Calculated properties

When Y on Si's site in diamond cubic Si (Fd-3m) (charge +1, Y relaxed off the site, no free-carrier scattering) is calculated with r2SCAN + T-matrix and Boltzmann transport (remark: this method missed its lab check on dopants that give free carriers; rough, as it's largely extrapolated to long waves; rough, as its electronic state depends on the k-points; sensitive to a small gap between the defect's levels), the phonon thermal conductivity at 300 K and a defect density of 1 × 10²¹ cm⁻³ is 17.9 W m-1 K-1.

When the Ga_Al–O_i complex in alpha-alumina (R-3c, No. 167) (net charge -2 e) is calculated with r²SCAN, the q_Bader(O) averaged over 2 atoms 4.4 Å from the defect center is -1.64 e, the net Bader charge of one oxygen atom located 5.7 Å from the centre of the defect is -1.67 e and the net Bader charge of one oxygen atom located 5.9 Å from the centre of the defect is -1.67 e.

We ran r2SCAN+rVV10//rev-vdW-DF2 on the bond scission of adsorbed SiHF2 that gives SiF2* and H* on molybdenum (321) (remark: not checked against measurements) and found that its energy change of the surface reaction, each species adsorbed on its own is -0.28 eV.

We ran r2SCAN+rVV10 on the reaction Ru(tmm)(CO)3 → C7H5O3Ru* + H* (by C-H scission; Ru(tmm)(CO)3 = tricarbonyl(trimethylenemethane)ruthenium) at a full inhibitor layer of butanethiol (bound by BuSH → C4H9S* + ½ H2; 5.7 per nm²) on bare Ru(0001) surface (1.57 nm² surface unit cell) (remark: not checked against measurements; from a constrained structure, not a true saddle; the inhibitors move aside, over an unknown barrier) and found that its saddle-point energy relative to the isolated reactants is 4.40 eV, its Ea from the adsorbed state is 4.80 eV and its transition-state destabilization by the inhibitor (positive if raised), inhibited minus uninhibited surface at their respective best sites is 8.03 eV.

When the O-site F dopant in amorphous InGaZnO (In/Ga/Zn = 1/3/6) (site average, EF at the conduction-band edge, referenced to ½F2 and ½O2) is calculated with HSE06 (remark: a learned potential made the glass; not checked against measurements; some of its traps are shallow in r2SCAN, and may ionise in a larger cell), the E^f (q = -1) is 0.48 eV.

We ran rev-vdW-DF2 on Ti(CH2) adsorbed on Si-terminated C54-TiSi2(111) and found that its shortest Ti(adsorbate)–Ti(surface) bond length is 2.52 angstrom, its nearest surface Si distance from adsorbate Ti is 2.54 angstrom, its nearest surface Si distance from adsorbate C is 1.84 angstrom, its nearest surface Ti distance from adsorbate C is 2.41 angstrom, its d(Ti–C) in the adsorbate is 2.21 angstrom and its longest C–H bond in the adsorbed species is 1.12 angstrom.

When the H_i–O_i complex in quartz (silica) (P3221, No. 154) (charge 0, spin 1/2, about C1 symmetry, nucleus: H with 1 O at 0.98 Å, part of the defect, 0.98 Å from the atom with the most spin) is calculated with DD-PBE0 on HSE06 geometries, the isotropic ¹H HFCC a_iso is -59.0 MHz, the T(¹H) (A∥ = A_iso + 2T) is 38.7 MHz and the local spin population from Voronoi analysis is 0.015 electrons.

When Sc substituting for Al at the asymmetric 35.4° grain boundary (1 -4 1)/(-11 -4 5) (Σ27) in L12 Al3Sc (lowest arrangement found, 3.76 antisite atoms per nm²) is calculated with LAK + Landauer transport (remark: the same calculation in r2SCAN missed its lab check on pure metals' clean boundaries), the area-normalized resistance is 2.08 fΩ m², the electron reflection coefficient R (mean), (1 -4 1) side incidence is 54.8 %, the electron reflection coefficient R (mean), (-11 -4 5) side incidence is 53.7 % and the Landauer conductance divided by cross-sectional area is 0.2607 ×10¹⁵ S/m².

When the gas-phase electron-impact dissociative ionization e + SiHFI2 → SiHI2⁺ + F + 2e is calculated with ωB97M-V//ωB97X-D3(BJ) (remark: not checked against measurements), the thermochemical reaction threshold ΔE(0 K) is 13.68 eV.

We ran LDA on polar orthorhombic (Pca21) ZrO2 with Sc on 12.5% of the cation sites and Ta on 12.5% of the cation sites (stress-free, one quasi-random Zr24Sc4Ta4O64 cell, uniform polarization reversal with oxygen crossing the cation planes, through Pbcm) (remark: not checked against measurements) and found that its energy barrier to polarisation reversal, ΔEb is 126.9 meV per formula unit, its energy difference between the reversed and initial states at fixed dopant positions is 0.2 meV per formula unit and its ½ΔP on switching, c-axis component is 66.6 μC cm⁻².

We ran r²SCAN on P on an Al site at the Σ7 (321)[-111] symmetric tilt grain boundary of CsCl-structured RuAl (Γ = 1/1.00 atoms/nm²) (remark: not checked against measurements; the host has moments that may be an artifact) and found that its Rice-Wang change in cleavage work per impurity atom (negative when embrittling), impurity at its minimum-energy site on either cleaved surface is -0.28 eV, its work of separation with solute minus that without, per area (solute at the most stable site of either fracture surface) is -0.04 J/m^2 and its surface binding energy of the solute with respect to a substitutional site in bulk RuAl, most stable site on either fracture surface, negative for binding is -0.86 eV.

We ran HSE06 + transition-state theory with a kT/h prefactor on Si dangling bond back-bonded to two Si and one O near the interface of the HfO2/SiO2/Si(001) stack (0.5 Å into the Si from interface 4, the lower (001) face of Si against SiO2, total charge 0, reaction: Si-H + H2O → Si-OH + H2) (remark: one path at one site in one model; the products have a lower arrangement; not checked against measurements) and found that its log10(k_reverse [s⁻¹]) at 125 °C, incl. ZPE is -4.5 and its log10(k_reverse [s⁻¹]) at 400 °C, incl. ZPE is 2.9.